transition-state theory on optB88-vdW//r2SCAN+rVV10 run on a-HfO2 surface covered with fluorine at 6.7 atoms/nm², tricarbonyl(trimethylenemethane)ruthenium adsorbed on a full inhibitor layer of butanethiol (bound by BuSH + F* → C4H9S* + HF; 4.2 per nm²), supercell area of 1.19 nm² (remark: not checked against measurements; one patch of a glass that a learned potential made; the slab has a lower form; with estimated vibrations) finished: activation energy of non-dissociative desorption at 250 °C (Arrhenius) = 0.77 eV, 150 °C rate constant for desorption as the intact molecule, as log10(k/s⁻¹) = 8.4, 250 °C rate constant for desorption as the intact molecule, as log10(k/s⁻¹) = 10.2, 350 °C rate constant for desorption as the intact molecule, as log10(k/s⁻¹) = 11.4